First-principles data

When Ti₃TeSe₂ (C2/m, monoclinic) is calculated with HLE17, the N(E) within ~0.4 eV of E_F is 0.740 states/eV per atom. When a substitutional Cd impurity at the Pt site in Cu3Au-type PtCu₃ (1 in every 8 substituted) is calculated with r2SCAN (remark: doubtful), the N(E) within ~0.4 eV of E_F is 0.322 states/eV per atom. We ran HSE06 on a substitutional S impurity at the N site (site 5 of 6) in HfZr₄NbN₆ (P3m1, trigonal) (1 in every 18 substituted) and found that its N(E) within ~0.4 eV of E_F is 0.287 states/eV per atom. When a substitutional W impurity at the Ti site (14-fold site) in Ti₂Ni₂Cu₂InAl (P4̄m2, tetragonal) (1 in every 8 substituted) is calculated with r2SCAN+SOC, the N(E) within ~0.4 eV of E_F is 0.408 states/eV per atom. When the neutral Ba vacancy in BaPdGa (P6₃/mmc, hexagonal) (24 atoms per supercell) is calculated with r2SCAN, the N(E) within ~0.4 eV of E_F is 0.721 states/eV per atom. When neutral W on the Ta site (site 1 of 2) in TaWMoP₃ (Pmm2, orthorhombic) (48 atoms per supercell) is calculated with r2SCAN, the N(E) within ~0.4 eV of E_F is 0.361 states/eV per atom. We ran r2SCAN+rVV10 on VWSi₄ (P4/mmm, tetragonal) and found that its N(E) within ~0.4 eV of E_F is 0.289 states/eV per atom. We ran PBEsol on a substitutional Ni impurity at the Au site in L11 AuCu (1 in every 16 substituted) and found that its N(E) within ~0.4 eV of E_F is 0.339 states/eV per atom. When a substitutional W impurity at the Ta site in ordered Ta₀.₅Nb₀.₅Mo (P4/mmm, tetragonal) (1 in every 8 substituted) is calculated with HSE06, the N(E) within ~0.4 eV of E_F is 0.551 states/eV per atom. We ran WC on a substitutional Ta impurity at the Ca site in Ca₂Pd₃Ga (R3̄m, rhombohedral) (25% Ta doping) and found that its N(E) within ~0.4 eV of E_F is 0.666 states/eV per atom. We ran r2SCAN on BaRh₂Ga₅ (C2/m, monoclinic) and found that its N(E) within ~0.4 eV of E_F is 0.433 states/eV per atom. We ran r2SCAN on a substitutional Sn impurity at the Ga site (next to 4 N) in Ga₃Al₂N₄P (Cm, monoclinic) (1 in every 9 substituted) and found that its N(E) within ~0.4 eV of E_F is 0.110 states/eV per atom. When Sc₄Sb₃Te (Cmmm, orthorhombic) is calculated with PBEsol, the N(E) within ~0.4 eV of E_F is 0.355 states/eV per atom. We ran HSE06 on a substitutional La impurity at the Y site in YCuP (I4₁md, tetragonal) (1 in every 10 substituted) and found that its N(E) within ~0.4 eV of E_F is 0.339 states/eV per atom. We ran PBEsol on Mg₅YAg₆ (P2/m, monoclinic) and found that its N(E) within ~0.4 eV of E_F is 0.344 states/eV per atom. When Nb₂Cr₃Si (P6₃/mmc, hexagonal) is calculated with r2SCAN, the N(E) within ~0.4 eV of E_F is 0.516 states/eV per atom.